Computed values

Cr₂TiO₈ [C2/m], (001) facet by HSE06, as a correction to r2SCAN+rVV10 -> ionisation energy by HSE06 at the most stable face 9.42 eV, electron affinity by HSE06 6.68 eV
IrPt [P4/nmm] by r2SCAN -> energy of formation 0.01 eV per atom
Ag₃Zn₂Ga [P2₁/m] by r2SCAN -> energy of formation 0.00 eV per atom
PbBiAl₂O₅F [P4/m] by r2SCAN -> density 7.10 g/cm³, energy above competing phases 101 meV/atom, cohesive energy 5.14 eV/atom